Computed values

An O atom (bonded to 1 In, 1 Ga and 1 Zn at 1.81 to 2.12 Å) in amorphous In-Ga-Zn oxide (In:Ga:Zn = 1:1:2) (defect-free, quenched sample 4) was studied in HSE06 on r2SCAN geometries (remark: such values missed their lab check; a learned potential made the glass), where its quadrupole coupling C_Q of ¹⁷O equals 3.86 MHz.

The B_i defect in zincblende AlAs [F-43m] was studied in DFT-HSE06 (remark: a lower state may be missing; a charge may not be stable; this method missed its lab check), where its transition level above valence band (+1/0) equals 1.36 eV, its transition level below conduction band (+1/0) equals 0.73 eV, its transition level above valence band (0/-1) equals 1.47 eV and its transition level below conduction band (0/-1) equals 0.62 eV.

nickel at the coincidence interface of copper (111) with silicon-terminated 3C-SiC(111) (interfacial solute density of one atom per 0.72 nm², 13:9 surface cells in coincidence at 13.9°, SiC side strained by -1.4% and -1.4%) was studied in DFT-PBEsol (remark: the same calculation in r2SCAN missed its lab check; an idealized interface, with no sites tried inside the SiC; the conductor would break within itself first), where its Rice-Wang change in the work of separation per solute atom (negative if embrittling) (solute on the Cu fracture surface) equals 0.22 eV.

Within ωB97M-V//ωB97X-D3(BJ), dissociative electron ionisation of an isolated TeCl(NH2) molecule into TeCl⁺, neutral NH2 and 2 outgoing electrons (remark: not checked against measurements) is found to have a thermochemical threshold energy at 0 K of 11.22 eV.

the reaction Nb(CH3O)5(g) + 2 SiH4(g) → NbSi2(s) + 5 CO(g) + 23/2 H2(g) was studied in rev-vdW-DF2 (remark: this method missed its lab check, putting depositions too far uphill), where its electronic reaction energy equals 9.20 eV, its reaction free energy with each gas at 1 bar (200 °C) equals -0.84 eV, its reaction free energy with each gas at 1 bar (300 °C) equals -2.52 eV and its reaction free energy with each gas at 1 bar (400 °C) equals -4.22 eV.

The band of the antisymmetric N-H stretch of weakly hydrogen-bonded NH2 bonded to Al (2 modes per cell) at the reacting site before the step N-H* + SiMe3(NMe2) → N-SiMe3* + HNMe2 on AlN(10-10) slab with a single H adsorbed on every top-layer N and a single NH2 on every top-layer Al (cell area 0.9 nm²) was studied in rev-vdW-DF2 (remark: not checked against measurements), where its infrared intensity (per cell, field normal to the surface) equals 0.7 km/mol.

Within B2GP-PLYP-D3(BJ)//ωB97X-D3(BJ), gaseous Mo(Me-amd) (name: (N,N'-dimethylacetamidinato)molybdenum) (remark: not checked against measurements; spin-contaminated) is found to have a vertical electron affinity of 0.14 eV.

Within r2SCAN ΔSCF, Si on Ga's site next to a vacancy of In in InGaZnO4 [P2/m] (Ga and Zn ordered in rows, charge -2, on the In site with 6 O at 2.15 to 2.21 Å, atom: Si with 4 O at 1.62 to 1.68 Å, part of the defect) (remark: such values missed their lab check; the frozen core may make Si's shifts 10 to 20% too large) is found to have a core-level Si 2p binding-energy shift (relative to Si on Ga's site at charge +1) of -1.03 eV, an initial-state part of the Si 2p shift (relative to Si on Ga's site at charge +1) of -1.04 eV and a final-state (screening) part of the Si 2p shift (relative to Si on Ga's site at charge +1) of 0.01 eV.

Within rev-vdW-DF2 on r2SCAN+rVV10 geometries, one Ne atom in standard-density a-SiO2 network prepared by the bond-switch technique (lowest-energy solute site in one amorphous cell, centred 3.09 Å from the nearest atom of the solute-free host, minimum solute–host separation r(Ne–O) = 3.09 Å) (remark: not checked against measurements; the glass is a bond-switching model) is found to have a solution energy (from the free gas, negative if bound) of -0.11 eV.

the gas-phase ligand exchange Rh(cod)Cp + AlCl3 → Rh(cod)Cl + AlCpCl2 (cod: 1,5-cyclooctadiene) was studied in ωB97M-V//ωB97X-D3(BJ) (remark: not checked against measurements), where its reaction enthalpy at 298 K equals 131.1 kJ/mol, its Gibbs energy of reaction at 100 °C and 1 bar equals 119.1 kJ/mol, its Gibbs energy of reaction at 200 °C and 1 bar equals 116.0 kJ/mol, its Gibbs energy of reaction at 300 °C and 1 bar equals 112.8 kJ/mol and its Gibbs energy of reaction at 400 °C and 1 bar equals 109.7 kJ/mol.

Within HISS, one N atom replacing one O atom in amorphous In-Ga-Zn oxide (In:Ga:Zn atomic ratio 4:2:3) (parent site O, CN = 4: Zn (2.08 Å), In (2.11, 2.18, 2.21 Å)) (remark: a learned potential made the glass; not checked against measurements, and a related check on crystals missed; a single hole may be bound too weakly; one site in one model) is found to have an effective correlation energy U of 0.42 eV.

Within rev-vdW-DF2, cyclo[C(CC)CHCHC(CH2)CHCH]_ad + O_ad → cyclo[C(CC)CHCHC(CH)CHCH]_ad + OH_ad on the (0001) surface of Ru is found to have a C-H distance in the transition state (breaking bond) of 1.48 Å, a H-O distance in the transition state (forming bond) of 1.25 Å, a magnitude of the transition state's imaginary frequency (rigid slab) of 1574 cm-1, a net Bader charge on the adsorbate in the transition state of -1.93 e and a zero-point correction to the forward barrier of -0.17 eV.

A vacancy of Hf in monoclinic HfO2 [P21/c] (net spin 1 μB at charge +1 and 0 μB at charge 0) was studied in DFT-r2SCAN (remark: the same atoms are lower as another defect; the host also self-traps holes; from an extrapolated curve; such barriers missed their lab check, and real ones can be far lower), where its classical capture barrier from the configuration-coordinate curves (hole capture at charge 0) equals 0.15 eV and its Marcus capture barrier (hole capture at charge 0) equals 0.19 eV.

Within ωB97M-V//ωB97X-D3(BJ), the dissociation of GeF2(OH)2 into GeF(OH)2 and F in the gas phase (remark: not checked against measurements) is found to have a bond dissociation energy at 0 K of 5.36 eV.

the gas-phase reaction Al(CH3CH(CH2)CH3)2(iPr-amd) → Al(CH3CH(CH2)CH3)(iPr-amd)(CH3) + CH3CHCH2 (iPr-amd: N,N'-diisopropylacetamidinate) was studied in r2SCAN-D4//PBE0-D3(BJ) (remark: not checked against measurements), where its reaction enthalpy at 298 K equals 79.5 kJ/mol.

An Al atom (in C4H10AlO; bonded to O and C, and to 3 O of the surface) of reacted AlMe2(OiPr) (split into C4H10AlO (on Al and O) and CH3 (on Al)) on Al2O3(0001) (α phase, clean surface) (adsorbed at a surface density of 0.73 × 10¹⁴ per cm²) was studied in r2SCAN+rVV10 (remark: other products may be lower), where its bond length Al-O equals 1.90 Å, its bond length Al-C equals 2.11 Å, its shortest bond length Al-O (to the surface) equals 1.84 Å, its longest bond length Al-O (to the surface) equals 1.92 Å and its height above the adsorbate-free surface's top heavy atom equals 1.1 Å.

H/Pd(100) (hydrogen in the energetically favored site, area density 1.6 nm⁻²) was studied in rev-vdW-DF2, where its largest displacement of a host atom equals 0.05 Å and its strain energy of the host lattice equals 0.01 eV.

Within r2SCAN+rVV10, wurtzite-structure GaN with 50% of its cation sites occupied by Sc (σ = 0, monodomain, single SQS configuration, Ga24Sc24N48) is found to have a clamped-ion piezoelectric constant e33 of -0.77 C/m², an internal-strain part of the piezoelectric constant e33 of 3.53 C/m² and a clamped-ion elastic constant C33 of 315 GPa.

Si–Si bond rupture in aqueous medium with HF2⁻ as the etching species (silicon represented by the cluster Si(OH)3–SiH3) (6 additional explicit H₂O, etchant at 1 mol L⁻¹, associative reaction path) was studied in r2SCAN-D4/SMD//B3LYP-D4 (remark: this method missed its lab check), where its Gibbs energy barrier at 25 °C (largest rise from the reactants or any minimum reached first) equals 58.7 kJ/mol and its log10 of the Eyring rate per bond in s⁻¹ (25 °C, 1 mol/L of etchant) equals 2.5.

Within r2SCAN+rVV10, the ligand transfer F* + Al(C2H5)3 → C2H5* + AlF(C2H5)2, which hands C2H5 to a top Zn atom (originally bonded to 4 F and 1 O) on surface-fluorinated wurtzite ZnO(10-10), θ(F) = 11.9 nm⁻² (1.34 nm² surface cell) (remark: this method missed its lab check on barriers; a higher saddle may lie on the way; a lower path may exist; the surface is metastable, as it has a lower form) is found to have a transition-state energy (relative to the separated reactants) of -1.28 eV.

A free-standing [110] NW (diameter 0.81 nm) of CoSi [P2_13] (30-atom Co15Si15 repeat unit, axial transport at 300 K, atomic-sphere projection) was studied in DFT-r2SCAN (remark: magnetic here, unlike the bulk, perhaps spuriously), where its share of the ballistic conductance (on the undercoordinated atoms) equals 87.0 %.

Within ωB97M-V//r2SCAN+rVV10, the reaction SiH2(g) + CH3* → CH2(SiH3)* (insertion in a surface bond) at a surface C atom at a step's edge on 4H-SiC(0001) with single-bilayer steps and hydrogen passivation everywhere but the reaction site (neighbouring C atom carrying H, lateral cell area 2.62 nm²) (remark: not checked against measurements; a structure isn't fully relaxed) is found to have a transition-state energy (relative to the separated reactants) of 0.75 eV.

polar Pca2₁ ZrO2 containing Be on 3.12% of cation sites together with compensating O-site vacancies on 1.56% of O sites (fully relaxed, single Zr31BeO63 SQS) was studied in DFT-r2SCAN (remark: not checked against measurements), where its mean optical permittivity equals 4.94.

the reaction of HF2⁻ with the SiGe oxide model cluster Ge(OH)2F-OSiH3 in water that breaks the Ge–O bond (3 additional explicit H₂O, etchant at 1 mol L⁻¹, associative reaction path) was studied in LC-ωPBE-D3(BJ)/SMD//B3LYP-D4 (remark: this method missed its lab check), where its Gibbs energy of the reactant complex relative to the separated reactants (25 °C) equals 14.8 kJ/mol, its Gibbs energy of the first transition state relative to the separated reactants (Ge-F forms, 25 °C) equals 22.1 kJ/mol, its Gibbs energy of the first intermediate relative to the separated reactants (adduct, 25 °C) equals -7.2 kJ/mol, its Gibbs energy of the second transition state relative to the separated reactants (Ge-F forms and H transfer, 25 °C) equals 26.4 kJ/mol, its Gibbs energy of the second intermediate relative to the separated reactants (adduct, 25 °C) equals 10.9 kJ/mol and its Gibbs energy of the third intermediate relative to the separated reactants (adduct, 25 °C) equals 1.5 kJ/mol.

Within DFT-HSE06, self-trapped holes (a peroxide at charge +2) in amorphous In-Ga-Zn oxide (In:Ga:Zn = 2:1:1) (on atoms within a few Å of an O site at the top of the valence band, originally bonded to Ga at 1.84 Å, Zn at 1.87 Å, Zn at 1.89 Å, Fermi level at the conduction band minimum, against the perfect film) (remark: a learned potential made the glass; not checked against measurements, and a related check on crystals missed; a single hole may be bound too weakly; one site in one model) is found to have a formation energy (charge +1) of 1.45 eV.

Within DFT (LDA), rutile TiO2 with 1 Al for Ti and 1 Ta for Ti in 8 formula units (lowest arrangement found, (110) film clamped to the lattice of SnO2, space group Cm, the ideal rutile cell's axes a ≤ b, single domain at 0 K and fixed strain) (remark: the same calculation in r2SCAN+rVV10 missed its lab check; functionals give different space groups; for one orientation of the dopants; the cell is polar, so this may be a frozen ferroelectric's response; undoped rutile TiO2 comes out much too soft) is found to have a permittivity between fields of ±1 MV/cm (normal to the film) of 69.2, a polarization induced by 1 MV/cm (normal to the film) of 6.03 μC/cm² and an energy density stored at 1 MV/cm (normal to the film) of 2.87 J/cm³.

Tricarbonyl(2,3-dimethylbutadiene)ruthenium adsorbed on a full inhibitor layer of acetic acid (bound by AcOH → C2H3O2* + ½ H2; 5.6 per nm²) on clean TiN (100) facet (1.78 nm² supercell) was studied in r2SCAN+rVV10 (remark: its electronic state is in doubt), where its shortest distance from the molecule's C to an inhibitor's H equals 2.70 Å, its height of the precursor's Ru above the undisturbed layer's top heavy atom equals 2.8 Å and its net Bader charge of the adsorbed molecule equals -0.01 e.

the aqueous cleavage of the Al-O bond of Al(OH)2(H2O)-OSi(OH)3 (a cluster model of a silicate of Al) by acid hydrolysis with H3O⁺ (hydrolysis reaction, 3 additional explicit waters, etchant concentration 1 mol/L) was studied in DLPNO-CCSD(T)/CBS//B3LYP-D4 plus ωB97M-V/SMD solvation (remark: this method missed its lab check; the metal has fewer neighbors than in many solids, so may react far more easily than its film; the metal may hold too few waters; ωB97M-V's barriers on metals are below measured ones; forms with a further bridge, which can be much lower, were left out), where its Gibbs energy barrier at 25 °C (largest rise from the reactants or any minimum reached first) equals 41.5 kJ/mol and its log10 of the Eyring rate per bond in s⁻¹ (25 °C, 1 mol/L of etchant) equals 5.5.

Within a mean-field microkinetic model on optB88-vdW//rev-vdW-DF2 (worse than guessing on published processes), thermal ALD of Mo3Si on Si-terminated Mo3Si(110) from MoH2Cp2, then Si2H6 (doses: 10 Pa for 2 s then 100 Pa for 10 s, with 5 s purges) (remark: this model missed its lab check; growth from the precursor alone may be false; the model has no sink for the precursor's carbon, so any that stays limits growth; no growth of Mo3Si, with solid SiC favoured; that may be false, as this functional puts deposition too far uphill) is found to have a net Mo growth per cycle (400 °C) of 0.0090 atoms/nm² and a net Si growth per cycle (400 °C) of 0.018 atoms/nm².

the conversion of adsorbed CH3CH2C(O)CHCHC and adsorbed oxygen into adsorbed CH3CHC(O)CHCHC and adsorbed OH on Rh(211) was studied in RPBE//rev-vdW-DF2 (remark: not checked against measurements), where its reaction energy (each species adsorbed separately) equals -0.16 eV.

the reaction of Ga(CH3)3 with SiHCl3 to form Ga(SiCl3)(CH3)2 and CH4 in the gas phase was studied in transition-state theory with Eckart tunneling on PBE0-D3(BJ)//ωB97X-D3(BJ) (remark: not checked against measurements), where its log10 of the rate constant in cm³ molecule⁻¹ s⁻¹ (100 °C, high-pressure limit) equals -29.2, its log10 of the rate constant in cm³ molecule⁻¹ s⁻¹ (200 °C, high-pressure limit) equals -26.2, its log10 of the rate constant in cm³ molecule⁻¹ s⁻¹ (300 °C, high-pressure limit) equals -24.1 and its log10 of the rate constant in cm³ molecule⁻¹ s⁻¹ (400 °C, high-pressure limit) equals -22.7.

polar Pca2₁ Hf0.5Zr0.5O2 containing Ca on 3.12% of cation sites together with compensating O-site vacancies on 1.56% of O sites (ε = -2% (biaxial), (001) film, Zr16Hf15CaO63 SQS supercell, uniform P reversal, oxygen moving across the cation planes via a Pbcm structure) was studied in DFT-r2SCAN (remark: not checked against measurements), where its switching barrier equals 142.9 meV per formula unit, its energy of the reversed state relative to the start, with the dopants left in place equals 0.9 meV per formula unit and its spontaneous polarization (half the charge switched along c) equals 65.6 μC/cm².